Compound; Symmetry; Case; Method; Remark; Result
4H-SiC; -; Cu atom occupying a Si lattice site (CuSi), 4H polytype, charge 0, spin 3/2, on the hexagonal site of Si, about C3v symmetry, nucleus: C with 4 Si at 1.88 to 1.90 Å, 4.77 Å from the atom with the most spin, mean of 3 alike; DFT-HSE06; -; "A_iso(¹³C) 3.38 MHz; axial component b of the carbon-13 hyperfine tensor (A∥ = a + 2b) 1.09 MHz; spin density integrated over the atom's Voronoi cell 0.028 electrons; l = 0 projected spin population in the atom's PAW sphere 0.002 electrons; integrated p spin density inside the atomic PAW sphere 0.016 electrons"
C; #227; Cl substitutional (ClC), charge -1, spin 1, about C2v symmetry, nucleus: C with 3 C at 1.48 to 1.49 Å and 1 Cl at 2.08 Å, with the most spin, mean of 2 alike; r²SCAN on HSE06 geometries; in a test radical the isotropic part was over 25% off the all-electron value; "A_iso(¹³C) 109 MHz; axial component b of the carbon-13 hyperfine tensor (A∥ = a + 2b) 34.2 MHz"